DFT results

gallium arsenide, tantalum substituting for gallium, 1E20 defects/cc, defect charge +2, free-carrier scattering off by r²SCAN + T-matrix and Boltzmann transport (remark: this method missed its lab check on dopants that give free carriers; the defect's scattering is probably a little low) → lattice thermal conductivity (LTC) at T = 200 K 27.7 W/m-K, lattice thermal conductivity (LTC) at T = 400 K 16.8 W/m-K, lattice thermal conductivity (LTC) at T = 600 K 12.2 W/m-K
cubic diamond (carbon), iron at a substitutional site, 1 × 10²⁰ cm⁻³ defects in the +1 charge state, 1 unpaired electron each, excluding scattering by free carriers by r²SCAN + T-matrix and Boltzmann transport (remark: this method missed its lab check on dopants that give free carriers; leaves out scattering by the defect's spin or reorientation) → lattice thermal conductivity (LTC) at T = 200 K 986 W/m-K, lattice thermal conductivity (LTC) at T = 400 K 529 W/m-K, lattice thermal conductivity (LTC) at T = 600 K 450 W/m-K
rutile germanium dioxide [No. 136], interstitial hydrogen atom, charge state +1, free-carrier scattering neglected, defect concentration 1 × 10²⁰ cm⁻³, directionally averaged by HSE06 (partly with r²SCAN force constants) + T-matrix and Boltzmann transport (remark: the same calculation in r2SCAN missed its lab check on dopants that give free carriers; the defect's scattering is probably a little low) → lattice thermal conductivity (LTC) at T = 200 K 82.1 W/m-K, lattice thermal conductivity (LTC) at T = 400 K 34.3 W/m-K, lattice thermal conductivity (LTC) at T = 600 K 21.9 W/m-K
wurtzite GaN [P63mc], Nb on Ga's site, charge +1, 1 unpaired electron, no free-carrier scattering, 1e20 defects/cm³, averaged over directions by PBEsol (partly with r²SCAN force constants) + T-matrix and Boltzmann transport (remark: the same calculation in r2SCAN missed its lab check on dopants that give free carriers; the defect's scattering is probably a little low; leaves out scattering by the defect's spin or reorientation; from a small supercell, whose images affect the defect strongly; sensitive to a small gap between the defect's levels) → lattice thermal conductivity (LTC) at T = 200 K 141 W/m-K, lattice thermal conductivity (LTC) at T = 400 K 84.0 W/m-K, lattice thermal conductivity (LTC) at T = 600 K 61.1 W/m-K